Simulation summary

Formula & Space group & Case & Method & Combined contribution of all aluminum atoms to the net spin magnetisation [electrons] & Combined contribution of all nitrogen atoms to the net spin magnetisation [electrons] & Combined contribution of all oxygen atoms to the net spin magnetisation [electrons] \\
\hline
theta-Al2O3 & C2/m & N on O's site next to a vacancy of Al, charge -3, spin 1/2, on the Al site with 4 O at a mean 1.77 Å and the O site with 3 Al at a mean 1.83 Å, about Cs symmetry & r2SCAN on HSE06 geometries & -0.01 & 0.90 & 0.11 \\